Calculated properties

Calculations on Ag₃Zn₂Ga₄ (P3m1) with r2SCAN meta-GGA yield a density of states at the Fermi energy of 0.25 per eV per atom. With r2SCAN meta-GGA, we obtain for FePd₈Ga₂ (C2/m) a density of states at the Fermi energy of 0.46 per eV per atom. With r2SCAN meta-GGA, we obtain for MnNiRhZn (F-43m) a density of states at the Fermi energy of 0.35 per eV per atom. Calculations on Sc₄Mg₅Ag₂ (P2/m) with r2SCAN meta-GGA yield a density of states at the Fermi energy of 0.81 per eV per atom. With r2SCAN meta-GGA, we obtain for Zr₂VNi (P4/mmm) a density of states at the Fermi energy of 1.15 per eV per atom. With r2SCAN meta-GGA, we obtain for Sc₃CoNi₈ (R3m) a density of states at the Fermi energy of 0.72 per eV per atom. Calculations on BaCa₂Ga₂Al₃ (P6₃/mmc) with r2SCAN meta-GGA yield a density of states at the Fermi energy of 0.31 per eV per atom. With r2SCAN meta-GGA, we obtain for MnNi₂Cu (P4/mmm) a density of states at the Fermi energy of 0.46 per eV per atom. Calculations on PtInSn (F-43m) with r2SCAN meta-GGA yield a density of states at the Fermi energy of 0.30 per eV per atom. Calculations on TiCu2Ga3 (Cmmm) with r2SCAN meta-GGA yield a density of states at the Fermi energy of 0.38 per eV per atom. Calculations on Ca2MgZn (Cmcm) with r2SCAN meta-GGA yield a density of states at the Fermi energy of 0.71 per eV per atom. With r2SCAN meta-GGA, we obtain for LaNiAgP₂ (P4/nmm) a density of states at the Fermi energy of 0.27 per eV per atom. With r2SCAN+rVV10, we obtain for Ba₆Bi₂PSe (P2₁/c) a density of states at the Fermi energy of 0.36 per eV per atom. With r2SCAN meta-GGA, we obtain for LiBa₃PtO₆ (R-3c) a density of states at the Fermi energy of 0.59 per eV per atom. With r2SCAN meta-GGA, we obtain for La₂Cu₂Zn₃ (C2/m) a density of states at the Fermi energy of 0.63 per eV per atom. Calculations on Ba₈PdPt₄ (Cm) with r2SCAN meta-GGA yield a density of states at the Fermi energy of 0.52 per eV per atom.